crystal, space group, case, functional, remark, result
V2CrCo, P4/mmm, "(110) surface, 6.1 Å film", N12, -, workfunction 4.3 eV
YbCsS₂, #166, "(11-20)-oriented surface, slab thickness = 7.9 Å", HSE12s, 4f levels left out, E_vac − E_CBM 1.5 eV
PbO, #186, -, rVV10, -, CBM effective mass 0.53 m0
Bi₄Sb₂Se₄Te₅, #1, "Sb-site Pb (next to 4 Se and 2 Te), on 1 of 4 sublattice sites", r2SCAN+D3(BJ), -, substitutional energy -0.5 eV
GaPtCoTi, #160, "Ga-site Al, on 1 of 8 sublattice sites", MACE-MPA-0 (machine-learned potential), -, substitutional energy -0.6 eV
Pt₂CoZr, -, "(100) surface slab, ~8 Å thick ({110} of the parent tetragonal lattice), outermost Co replaced by Fe", PBEsol+DMFT, -, highest long-lived on-site d-electron moment in the paramagnetic (PM) phase 2.816 μ_B; instantaneous d-shell moment (maximum over sites) 2.922 μ_B
Y3Sc4N7, R-3m, "Zr substituting for Y (site 1 of 2), 1 in 9", r²SCAN, -, substitutional energy -0.7 eV
Ru2Al11Pb, Imm2, close pair, PET-OMat-S (machine-learned potential), -, energy of the pair relative to the two isolated defects 0.075 eV
PdRuWSi₃, #25, -, r²SCAN, -, "near-Fermi-level density of states (DOS, window half-width ≈ 0.4 eV) 0.188 states/eV per atom"
AlNi₄La₂P₃, #115, "Al-site Zn, on 1 of 4 sublattice sites", HSE06, -, substitutional energy 0.6 eV
AlIn₃As₃Sb, #25, "neutral Al antisite on the Sb site, 32 atoms/cell", BEEF-vdW, "doubtful: the moment doesn't fit the electron count, so bands are partly filled on this k-mesh", total spin moment ms of the cell 0.912 μ_B; maximum spin magnetic moment on a single atom 0.067 μ_B
UPb2, Cmmm, -, PBEsol+SOC, -, "near-Fermi-level density of states (DOS, window half-width ≈ 0.2 eV) 1.854 states/eV per atom; maximum spin magnetic moment on a single atom 2.126 μ_B; largest orbital moment magnitude on any atom 2.624 μ_B"
BiSnAu₂, #59, "(100)-oriented surface, slab thickness = 8.8 Å", BLYP, doubtful: it includes the strain energy of another functional's geometry, surface energy γ 0.3 J/m^2
zinc-blende InSb, #216, "In-site Sc, on 1 of 16 sublattice sites", PBEsol, -, substitutional energy -0.4 eV
NbZr₃C₂N₂, #166, "Nb-site W, on 1 of 4 sublattice sites", r2SCAN-L, doubtful: it includes the strain energy of another functional's geometry, substitutional energy 1.5 eV
AlCuTi₂, #156, "neutral Al vacancy (next to 6 Al, 3 Cu and 3 Ti), vs. pure elements, 32 atoms/cell", r²SCAN, -, formation enthalpy 2.4 eV
MgCN₂, #166, "Mg-site Ni, on 1 of 16 sublattice sites", PBEsol+DMFT, -, highest long-lived on-site d-electron moment in the paramagnetic (PM) phase 1.811 μ_B; instantaneous d-shell moment (maximum over sites) 1.866 μ_B
Al₆Cu₃Ni₂Pt, #99, "neutral Ni antisite on the Cu site (next to 8 Al, 5 Cu and 1 Ni), 48 atoms/cell", HISS, -, "near-Fermi-level density of states (DOS, window half-width ≈ 0.4 eV) 0.185 states/eV per atom"
InTe, #140, "In-site Y (4-fold site), on 1 of 16 sublattice sites", LDA, -, substitutional energy -2.2 eV
Co3Zn, P4/mmm, "(110) surface, 5.3 Å film", r²SCAN, doubtful, spin polarization around the Fermi energy -66.55 %
L10 CuAu, #123, "Cu-site Ga, on 1 of 16 sublattice sites", r²SCAN, -, substitutional energy -0.2 eV
AgMg₂O₆I, #146, "Ag-site Zn, on 1 of 4 sublattice sites", r²SCAN, -, cell length a 5.289 Å; c 14.54 Å; avg. dopant–NN distance (3 neighbors) 1.945 Å; relative variation of the volume per atom -0.445 %
GaIn₉Mg₂, #123, -, LDA, -, "near-Fermi-level density of states (DOS, window half-width ≈ 0.4 eV) 0.473 states/eV per atom"
L12 Ru₃Nb, #221, "Ru-site Pt, on 1 of 24 sublattice sites", r²SCAN, -, substitutional energy -1.1 eV
K6Fe2O5, Cm, "neutral O vacancy (site 3 of 3), 26-atom cell", r²SCAN, doubtful: the cell isn't fully relaxed, computed largest spacing between adjacent energy levels near the Fermi level 0.751 eV; computed energy of the lowest unoccupied state relative to the highest occupied state 0.578 eV
Cs₂PoBr₆, #225, "Po-site In, on 1 of 4 sublattice sites", r²SCAN, doubtful, total spin moment ms of the cell 0.962 μ_B
GaCo₂Fe, #225, "Co-site Au, on 1 of 16 sublattice sites", r2SCAN-L, -, "near-Fermi-level density of states (DOS, window half-width ≈ 0.4 eV) 0.350 states/eV per atom; spin polarization around the Fermi energy 4.19 %; total spin moment ms of the cell 42 μ_B; maximum spin magnetic moment on a single atom 2.859 μ_B"
InAsS, #11, "As-site Te, on 1 of 8 sublattice sites", r²SCAN, -, substitutional energy 0.3 eV
Ga₈Se₃S₅, #1, "neutral Ga vacancy (site 2 of 8), vs. pure elements, 32 atoms/cell", PBEsol+D3, doubtful: it includes the strain energy of another functional's geometry, formation enthalpy 2.2 eV
RhLi₂O₂F, #164, "neutral F vacancy, 54 atoms/cell", HSE06, -, computed largest spacing between adjacent energy levels near the Fermi level 3.016 eV; computed energy of the lowest unoccupied state relative to the highest occupied state 0.040 eV; total spin moment ms of the cell 1 μ_B; maximum spin magnetic moment on a single atom 0.103 μ_B
VCuZn6, P4/mmm, -, HSE12s, -, "near-Fermi-level density of states (DOS, window half-width ≈ 0.4 eV) 0.291 states/eV per atom"
triclinic WCuO₄, -, "(100)-oriented surface, slab thickness = 4.6 Å", PBEsol, not the ground state, net spin moment 0.2 Bohr magnetons per atom